Within LAK on r²SCAN geometries, a Zn atom (bonded to 4 O; 3.62 Å from the defect) at an O vacancy holding one H (charge -1; as H on metal; the missing O was bonded to 2 In and 2 Zn; nearest metals Zn at 1.8 Å, Zn at 1.9 Å, In at 2.4 Å, In at 3.1 Å and Zn at 3.5 Å) in a-In–Ga–Zn–O with cation ratio In:Ga:Zn = 2:1:3 (remark: such values missed their lab check; a learned potential made the glass; the structure isn't a minimum in HSE06; it may ionize in a larger cell; metals trap two of the electrons, and in HSE06 such forms are almost never as stable as charge +1) is found to have an electric quadrupole interaction constant C_Q(⁶⁷Zn) of 20.3 MHz. A Zn atom (bonded to 4 O; 2.58 Å from the defect) at interstitial H (charge +1; as a hydroxyl; nearest metals Zn at 2.4 Å, Zn at 2.4 Å, Zn at 2.5 Å, Zn at 2.6 Å and Zn at 2.8 Å) in gallium zinc oxide (amorphous, 1 Ga per 5 Zn) was studied in HSE06 on r²SCAN geometries (remark: such values missed their lab check; a learned potential made the glass; includes a lasting rearrangement of the glass), where its electric quadrupole interaction constant C_Q(⁶⁷Zn) equals -17.5 MHz. A Zn atom (bonded to 4 O and 1 H; to 4 O without the defect; 1.84 Å from the defect) at interstitial H (charge -1; as H on metal; nearest metals Zn at 1.6 Å, Zn at 1.8 Å, Zn at 2.6 Å, Ga at 2.9 Å and Ga at 3.4 Å) in amorphous In-Ga-Zn oxide (In:Ga:Zn = 1:3:6) was studied in HSE06 on r²SCAN geometries (remark: such values missed their lab check; a learned potential made the glass; usually not the lowest form at this charge; includes a lasting rearrangement of the glass), where its electric quadrupole interaction constant C_Q(⁶⁷Zn) equals 31.8 MHz. Within r²SCAN with semicore states, a Zn atom (bonded to 4 O at 1.93 to 2.09 Å) in indium zinc oxide (amorphous, 1 In per 5 Zn) (non-defective cell, melt-quench realization 4) (remark: such values missed their lab check; a learned potential made the glass) is found to have an electric quadrupole interaction constant C_Q(⁶⁷Zn) of -25.7 MHz.